DFT results

crystal, symmetry, system, method, remark, result
alpha-Ga2O3, -, "H_O center, defects of charge +1, no scattering by free electrons or holes, mean over crystal directions", r2SCAN + T-matrix and Boltzmann transport, this method missed its lab check on dopants that give free carriers; the defect's scattering is probably a little low, "lattice thermal conductivity (LTC) with 1 × 10^17 defects/cm^3 at T = 300 K 16.3 W/mK; lattice thermal conductivity κ_L (300 K, 1e18 defects/cm³) 16.3 W/mK; phonon thermal conductivity at 300 K and a defect density of 1 × 10¹⁹ cm⁻³ 16.2 W/mK; lattice contribution to the thermal conductivity at 300 K with 1 × 10²⁰ defects per cm³ 15.3 W/mK; phonon heat conductivity for 1 × 10²¹ defects per cubic centimeter at 300 K 11.0 W/mK"
beta-Si3N4, P63/m, "interstitial Fe, charge +1, 3 unpaired electrons, no free-carrier scattering, 1e20 defects/cm³, averaged over directions", r2SCAN + T-matrix and Boltzmann transport, this method missed its lab check on dopants that give free carriers; the defect's scattering is probably a little low; leaves out scattering by the defect's spin or reorientation; this method makes the pure crystal's conductivity far too high, phonon thermal conductivity k_ph at 300 K for a Casimir length of 20 nm 23.3 W/mK; phonon thermal conductivity k_ph at 300 K for a Casimir length of 100 nm 56.9 W/mK; phonon thermal conductivity k_ph at 300 K for a Casimir length of 1000 nm 105 W/mK
rock-salt MgO, -, "P_Mg center, defect charge +3, concentration 1e20 cm⁻³, carrier-phonon scattering not included", PBEsol (partly with r2SCAN force constants) + T-matrix and Boltzmann transport, the same calculation in r2SCAN missed its lab check on dopants that give free carriers; the defect's scattering is probably a little low, phonon thermal conductivity k_ph at 300 K for a Casimir length of 20 nm 16.1 W/mK; phonon thermal conductivity k_ph at 300 K for a Casimir length of 100 nm 25.0 W/mK; phonon thermal conductivity k_ph at 300 K for a Casimir length of 1000 nm 33.7 W/mK
monoclinic HfO2, P2_1/c, "Na_Hf center, defect charge -3, conc. 1E20 cm-3, w/o free-carrier scattering, directional avg.", r2SCAN + T-matrix and Boltzmann transport, this method missed its lab check on dopants that give free carriers; the host's anharmonic force constants fit less well than usual, phonon thermal conductivity at 300 K with the defect's mass mismatch but unchanged force constants 12.2 W/mK
rutile SnO2, P42/mnm, "In on Sn's site, charge -1, no free-carrier scattering, 1e20 defects/cm³, averaged over directions", HSE06 (partly with r2SCAN force constants) + T-matrix and Boltzmann transport, the same calculation in r2SCAN missed its lab check on dopants that give free carriers; the defect's scattering is probably a little low, lattice thermal conductivity κ_L at 300 K including only the force-constant perturbation of the defect 44.5 W/mK
wurtzite AlN, P63mc, "O on N's site, charge -1, O relaxed off the site, no free-carrier scattering, averaged over directions", HSE06 (partly with r2SCAN force constants) + T-matrix and Boltzmann transport, the same calculation in r2SCAN missed its lab check on dopants that give free carriers; the defect's scattering is probably a little low, "lattice thermal conductivity (LTC) with 1 × 10^17 defects/cm^3 at T = 300 K 338 W/mK; lattice thermal conductivity κ_L (300 K, 1e18 defects/cm³) 324 W/mK; phonon thermal conductivity at 300 K and a defect density of 1 × 10¹⁹ cm⁻³ 260 W/mK; lattice contribution to the thermal conductivity at 300 K with 1 × 10²⁰ defects per cm³ 115 W/mK; phonon heat conductivity for 1 × 10²¹ defects per cubic centimeter at 300 K 27.7 W/mK"
wurtzite InN, P63mc, "Mg on In's site, charge -1, no free-carrier scattering, 1e20 defects/cm³", PBEsol (partly with r2SCAN force constants) + T-matrix and Boltzmann transport, the same calculation in r2SCAN missed its lab check on dopants that give free carriers; the defect's scattering is probably a little low; the host's gap nearly or wholly closes in this functional, 300 K lattice thermal conductivity k_⊥c 63.6 W/mK; κ_L ∥ c at 300 K 67.5 W/mK
zinc-blende InP, F-43m, "Sb on In's site, charge +1, 1 unpaired electron, no free-carrier scattering, 1e20 defects/cm³", r2SCAN + T-matrix and Boltzmann transport, this method missed its lab check on dopants that give free carriers; leaves out scattering by the defect's spin or reorientation, phonon thermal conductivity at 300 K with the defect's mass mismatch but unchanged force constants 63.1 W/mK